Computed values

## Ba2BeN2 in C2/m
r2SCAN results
net spin moment: 0.00 μ_B/atom

## monoclinic BaV<sub>3</sub>NS<sub>4</sub> in P2<sub>1</sub>, no. 4
HSE06 results
remark: the magnetic order is undecided
net spin moment: 0.00 μ_B/atom

## trigonal Mn<sub>2</sub>N<sub>3</sub> in P-3m1, no. 164
r2SCAN results
net spin moment: 0.00 μ_B/atom

## rhombohedral Mn1 Ni1 O6 Ti2 in R3
r2SCAN+U results
net spin moment: 0.00 μ_B/atom

## CsPaSe3 in Pm-3m
HSEsol results
net spin moment: 0.00 μ_B/atom

## tetragonal Mn<sub>3</sub>Sb<sub>2</sub> in P-4m2, no. 115
r2SCAN results
net spin moment: 1.00 μ_B/atom

## monoclinic MnV<sub>5</sub>N<sub>3</sub> in Cm, no. 8
r2SCAN results
net spin moment: 0.00 μ_B/atom

## Mg4Co8Si16O39ClF9 in P1
r2SCAN+U+rVV10 results
remark: the magnetic order is undecided
net spin moment: 0.31 μ_B/atom